Calculated properties

formula, case, functional, remark, result
"SiO2(101) (α-cristobalite, 4.9 single silanols/nm²)", "band of the antisymmetric N-H stretch of NH2 bonded to Hf (one mode per cell) at the reacting site after the step O-HfI3* + NH3 → O-HfI2(NH2)* + HI (earlier: HfI4 binds at O-H and loses I as HI), supercell cross-section 1.6 nm²", r2SCAN+rVV10, the product may have lower forms, bond length averaged over the stretching bonds 1.015 Å; longitudinal Cartesian force constant between the bonded atoms 41.1 eV/Å²
OH-terminated Si(111) (one OH per surface Si atom), "band of the O-H stretch of OH bonded to Si (3 modes per cell) at the reacting site after the step O-H* + HfCl4 → O-HfCl3* + HCl, supercell cross-section 1.2 nm²", r2SCAN+rVV10, an idealized termination; the product may have lower forms, bond length averaged over the stretching bonds 0.964 Å; longitudinal Cartesian force constant between the bonded atoms 48.9 eV/Å²
bare β-Si3N4(0001), "band of the antisymmetric Si-N stretch of N bonded to three Si (mixed with the skeletal bend at Si bonded to three C and N; the higher in wavenumber of 2 such; one mode per cell) at the reacting site after the step SiMe3(NMe2) → SiMe3* + NMe2*, 1.5 nm² cell", rev-vdW-DF2, the product may have lower forms, bond length averaged over the stretching bonds 1.758 Å